We ran r2SCAN+rVV10 on B1-phase AlN with Be occupying 4.17% and Ge occupying 4.17% of cation sites (fully relaxed Al₄₄Be₂Ge₂N₄₈ supercell, one special quasi-random structure) and found that its V/N_cation is 16.43 Å3.